First-principles data

When orthorhombic W2MoN5 in Cmcm, No. 63 is calculated with r2SCAN, the cell volume per atom is 12 Å3/atom. When tetragonal LiV4O4F in I4/m, No. 87 is calculated with r2SCAN+U, the magnetic moment is 0.0 μB/atom. We ran r2SCAN+U on monoclinic CoPdZrO6 in P2_1, No. 4 and found that its ΔEf is -1.7 eV/atom. When Sc3Zr3Si2P4S24Cl in P1 (scheme: MBD-FI, parts: chains) is calculated with HSE06+MBD-FI (on r2SCAN+rVV10's structures), the binding energy Eb between chains in HSE06 with the MBD-FI dispersion correction is 281 meV/Å. We ran r2SCAN on MnPdPt in Pnma and found that its maximum local magnetic moment is 4.09 μ_B, its magnetization is 0.00 T, its abs((N_↑ − N_↓)/(N_↑ + N_↓)) at EF is 0.00 % and its energetic preference for ferromagnetism over the lowest-lying alternative ordering is -140 meV per magnetic atom. We ran r2SCAN on trigonal MnCoNi2Si2 in P-3m1, No. 164 and found that its magnetic moment is 0.0 μB/atom. We ran r2SCAN+rVV10 on monoclinic ScVAsSe2 in P2_1/m, No. 11 and found that its ΔEf is -1.1 eV/atom. When hexagonal Mn3SiB in P-6m2, No. 187 is calculated with r2SCAN, the volumetric mass density is 5.80 g/cm3, the formation energy ΔEcp relative to the most competing phases is 376 meV per atom, the cohesive energy is 4.13 eV/atom and the density of states at the Fermi level is 0.32 per eV per atom. We ran r2SCAN+rVV10 on orthorhombic CrVSbTe3 in Pnma, No. 62 and found that its volumetric mass density is 6.50 g/cm3, its cohesive energy is 3.51 eV/atom and its density of states at the Fermi level is 0.205 per eV per atom. When the (107) facet of tetragonal B2S in I4_1/amd, No. 141 is calculated with r2SCAN (remark: may be polar), the surface energy σ is 1.8 J/m^2. We ran r2SCAN on tetragonal LaY2H6 in P4/mmm, No. 123 and found that its B0 is 77 GPa. We ran r2SCAN+U fit to orders, Monte Carlo on spinel Co3O4 (transition: Néel) and found that its T_N (fit to magnetic configurations) is 29 K. As measured, it has a Néel temperature of 33 K. We ran r2SCAN on MnTiN in P4/nmm and found that its modulus of elasticity in shear is 102 GPa and its E is 249 GPa. We ran r2SCAN on tetragonal RaAg2Au4 in I4/mmm, No. 139 and found that its volumetric mass density is 13.37 g/cm3, its formation energy ΔEcp relative to the most competing phases is 65 meV per atom, its cohesive energy is 3.29 eV/atom and its density of states at the Fermi level is 0.36 per eV per atom. We ran PBEsol+DMFT at 600 K with a fixed double counting, paramagnetic on WMo in Fd-3m and found that its band gap of the paramagnetic state from DMFT is 0.0 eV, its m*/m_band (DMFT) is 1.05, its γ_DMFT per f.u. is 2.8 mJ/(mol K²), its largest unscreened (instantaneous) local moment along one axis within DMFT is 1.73 μ_B and its largest PM-state long-lived site magnetic moment along one axis calculated with DMFT is 0.05 μ_B. When hexagonal ScB3S6 in P-6c2, No. 188 is calculated with r2SCAN+rVV10, the ΔEf is -0.9 eV/atom.